InSbSe (Pm, No. 6) was studied in r²SCAN+rVV10 and r²SCAN, where its Froehlich coupling parameter of the electron polaron equals 0.404, its binding energy of the electron polaron equals 8.7 meV, its electron-polaron mass m_pol equals 0.39 m₀, its α_h equals 0.714, its polaron binding energy E_p (holes) equals 15 meV and its mean longitudinal optical phonon energy equals 21 meV.

Ce2N2Se (P-3m1, No. 164) was studied in r2SCAN, where its wavenumber of the highest-lying longitudinal polar phonon equals 566 cm^-1.

Within r²SCAN+rVV10, Se2Sn (I-42d, No. 122) (calculated at 300 K) is found to have a force from third-order IFCs as % of that from second-order IFCs at classical thermal displacements of 18, a 100 × τ_4ph⁻¹/τ_total⁻¹ for heat-carrying modes of 20 and a percentage of lattice thermal conductivity from wave-like tunnelling of 4.

CuPt2F12 (P-1) was studied in r²SCAN+rVV10, where its mean on-site force constant Φ_ii of Cu equals 263 N/m, its mean on-site force constant Φ_ii of Pt equals 891 N/m and its mean on-site force constant Φ_ii of F equals 162 N/m.

Within r²SCAN+SOC, ordered In0.5Ga0.5N (I-42d, No. 122) (remark: The undoped crystal's own electrons and holes change the coefficient by 10 μV/K or more up to 10¹⁹ per cm³ at 900 K, and the second set's often at heavier doping and lower temperature too. Those values hang on the gap, and on giving electrons and holes the same relaxation time. r2SCAN usually makes a gap too narrow. HSE06 gives these bands a gap of 1.50 eV) is found to have an undoped a-axis Seebeck coefficient at 600 K of -494 uV/K, an undoped a-axis Seebeck coefficient at 900 K of -309 uV/K, a Seebeck tensor component S_cc at 600 K without doping of -488 uV/K and a Seebeck tensor component S_cc at 900 K without doping of -303 uV/K.

Within r²SCAN+U, NiO3Si (C2/c, No. 15) (calculated at 600 K) is found to have a force from third-order IFCs as % of that from second-order IFCs at classical thermal displacements of 19, a 100 × τ_4ph⁻¹/τ_total⁻¹ for heat-carrying modes of 20 and a percentage of lattice thermal conductivity from wave-like tunnelling of 26.

Within r2SCAN, the F 1s core level of Sr2SnSe3F2 (Pnma) (reference: LiF, in space group 225) is found to have a ΔBE of 1.82 eV, an initial-state contribution to the core-level shift of 3.38 eV and a screening contribution to the core-level shift of -1.56 eV.

Electrons in Ag2CdSiTe3S (Cm) was studied in r²SCAN+SOC (remark: The undoped crystal's own electrons and holes change the coefficient by 10 μV/K or more up to 10¹⁸ per cm³ at 900 K, and the second set's often at heavier doping and lower temperature too. Those values hang on the gap, and on giving electrons and holes the same relaxation time. r2SCAN usually makes a gap too narrow. HSE06 gives these bands a gap of 1.13 eV), where its highest power factor normalised by the relaxation time at 300 K equals 3.4 ×10¹⁰ W/(m K² s), its highest power factor normalised by the relaxation time at 600 K equals 13 ×10¹⁰ W/(m K² s) and its highest power factor normalised by the relaxation time at 900 K equals 26 ×10¹⁰ W/(m K² s).